First-principles data

According to HSE06, Fe2AlSi (P4/mmm) (-2.4% biaxial strain in the (100) plane) has a calculated band gap E_g of 0.0 eV.
According to HSE06, tetragonal CoGa2 (P4/mmm) (biaxially strained by +2% in the (110) plane) has a calculated band gap E_g of 0.0 eV.
According to LDA (VWN), tetragonal Pb2HfSe4 (I4/mmm) has a calculated band gap E_g of 0.3 eV.
According to HSE06, monoclinic Cs2InGaSe4 (C2) has a calculated band gap E_g of 3.2 eV.
At the HSE06+D3 level, orthorhombic AsF3 (Ama2) shows a calculated band gap E_g of 6.9 eV.
At the HSE06 level, monoclinic Cu2AlGaI8 (C2) shows a calculated band gap E_g of 3.2 eV.
According to HSE06, trigonal RbCdYF6 (P312) has a calculated band gap E_g of 7.2 eV.
According to HSE06, orthorhombic Ca2Pd2Mg (Immm) has a calculated band gap E_g of 0.0 eV.